TiNbWAl (P4mm), at 7.5 GPa by r²SCAN (remark: without LO-TO splitting) -> maximum zone-center phonon frequency (no LO-TO splitting) 334 cm⁻¹